At the r²SCAN+rVV10 on r²SCAN geometries level, brittle cleavage along a (111) sheet of Sc solutes occupying Ir lattice sites in Ir (#225) (Sc areal density 3.91 nm⁻², i.e. 1 per 4 in-plane primitive cells, uncharged cell, interlayer spacing 2.22 Å at the cut) (remark: not checked against measurements) shows a change in the rigid work of separation per Sc atom (from the pure crystal's) of -0.02 eV, a peak traction (in rigid separation, estimated at r2SCAN's peak opening) of 42.7 GPa and a relative change in the peak traction (from the pure crystal's, estimated at r2SCAN's peak opening) of -5.2 %.

At the RPBE on rescaled r²SCAN geometries level, cleavage through a sheet of Sc on Mo sites in the (100) plane of Mo (Im-3m) (2.52 Sc per nm² or 1 per 4 primitive cells of the plane, neutral cell, cut between atomic planes 1.58 Å apart) (remark: not checked against measurements; may be of another magnetic state) shows a change in the rigid work of separation per Sc atom (from the pure crystal's) of -1.46 eV, a peak traction (in rigid separation, estimated at r2SCAN's peak opening) of 34.1 GPa and a relative change in the peak traction (from the pure crystal's, estimated at r2SCAN's peak opening) of -8.3 %.